Ba3PdTe2O9 [P-3m1] by HSE => computed electronic band gap 0.37 eV
GaUCl5 [#15] by r2SCAN+U shifted to the HSE06 gap => direct absorption edge (α = 1 μm⁻¹) 3.39 eV, computed absorption onset relative to the band gap 0.44 eV, direct absorption edge (α = 10 μm⁻¹) 3.99 eV, direct-transition absorption coefficient α(589 nm) 0.00 per μm, limiting efficiency of a 0.5-micrometre-thick solar cell based on the direct absorption spectrum 2.5 %
Sr2NiPdN [P4/mmm] by r²SCAN => E_form -0.58 eV atom⁻¹
SrPdScSe3 [#63] by r²SCAN => computed electronic band gap 0.00 eV